| Crystal | Symmetry | Case | Theory | Calculated width of the largest electronic gap close to E$_F$ [eV] | Calculated electronic gap between occupied and empty levels [eV] |
|---|---|---|---|---|---|
| AsGaInP | P$\bar{4}$m2 | Sb$_\text{P}$ (next to 4 In), on 1 of 8 sublattice sites | GW (G0W0 from r²SCAN) | 1.113 | 1.113 |
| AlGaSb$_2$ | P$\bar{4}$m2 | V$_\text{Ga}^{0}$ (site 2 of 2), supercell of 48 atoms | HSE06 hybrid DFT | 0.906 | 0.000 |